Simulation summary

SiMe(OMe)3 adsorbed on α-cristobalite SiO2(101) with 4.9 single silanols per nm², not dissociated, surface concentration 0.61E14 cm-2 by HSE06-D3//r2SCAN+rVV10 (remark: the same calculation in r2SCAN+rVV10 missed its lab check) -> adsorption energy (negative if bound) -1.12 eV
gaseous VF4, name: vanadium tetrafluoride by binary-encounter-Bethe (BEB) theory on Hartree-Fock orbitals with an ωB97M-V threshold (remark: not checked against measurements; its ionization threshold is unsure; Hartree-Fock's electronic state may differ from DFT's; a structure keeps a stray imaginary mode) -> total electron-impact ionization cross section at 12 eV 0.0147 Å², total electron-impact ionization cross section at 15 eV 0.0736 Å², total electron-impact ionization cross section at 20 eV 0.332 Å², total electron-impact ionization cross section at 30 eV 2.22 Å², total electron-impact ionization cross section at 50 eV 4.45 Å², total electron-impact ionization cross section at 70 eV 5.53 Å²